BFe6Ga2 (P-3m1, trigonal) was studied in r2SCAN with spin-orbit coupling, self-consistent, where its magnetic anisotropy constant K (r²SCAN, self-consistent) equals 0.53 MJ/m³ and its magnetocrystalline anisotropy energy (MAE) per magnetic atom from self-consistent r²SCAN calculations equals 0.058 meV.
Within r2SCAN, B4Mn2Mo (Immm, orthorhombic) is found to have a site magnetic moment (max.) of 2.21 μ_B, a μ0M of 0.83 T, a Fermi-level spin polarization magnitude of 23 % and a lowest energy among non-FM spin configurations, referenced to FM of 13 meV per magnetic atom.
Within r2SCAN, the (110) face of Al2MnNi (P4/mmm, tetragonal) is found to have a work function Φ of 4.6 eV.
Within LDA, the (321) surface of Mo3Ir (Pm-3n) is found to have a work function Φ of 4.6 eV.
The (110) face of As4BaNi8 (I4/m, tetragonal) (treated as non-magnetic) was studied in r2SCAN, where its surface energy σ equals 1.1 J/m^2.
ThNiSi (I41md) was studied in r2SCAN, where its density equals 9.09 g/cm³, its E_compound − E_competing phases equals -36 meV per atom, its cohesive energy (E_coh) equals 5.92 eV per atom and its electronic DOS g(EF) equals 0.76 per eV per atom.
Within HSE06, MgMn8O30Si10 (P1, triclinic) (remark: the magnetic order is undecided) is found to have a site magnetic moment (max.) of 4.25 μ_B, a μ0M of 0.00 T and a lowest energy among non-FM spin configurations, referenced to FM of -7 meV per magnetic atom.
Co2SiO4 (Imma) was studied in r2SCAN+U, where its calculated minimum direct band gap equals 2.73 eV.
BiSb3Se6 (P21/m, monoclinic) was studied in r2SCAN+rVV10, where its calculated electronic band gap equals 0.6 eV.
Within r2SCAN, the (111) face of B2Fe5Si (I4/mcm, tetragonal) is found to have a surface energy σ of 2.5 J/m^2.
Within r2SCAN, MnCuAl2 (I4/mmm) is found to have a density of 5.33 g/cm³, an E_compound − E_competing phases of 66 meV per atom, a cohesive energy (E_coh) of 3.79 eV per atom and an electronic DOS g(EF) of 0.44 per eV per atom.
FeNiSb4 (P21/c, monoclinic) was studied in r2SCAN, where its formation energy from the elements equals 0.0 eV per atom.
Within r2SCAN, B6Nb2Ta (P6/mmm, hexagonal) is found to have a bulk elastic modulus of 303 GPa.
Within r2SCAN+rVV10, Ga2SSe2 (Imm2, orthorhombic) is found to have a density of 4.62 g/cm³, an E_compound − E_competing phases of 7 meV per atom and a cohesive energy (E_coh) of 3.64 eV per atom.
Within r2SCAN, Al17N3O21 (P1, triclinic) is found to have an atomic volume of 9 Å3/atom.
Within r2SCAN, AlTbY (Pnma, orthorhombic) (treated as non-magnetic) is found to have a formation energy from the elements of -0.3 eV per atom.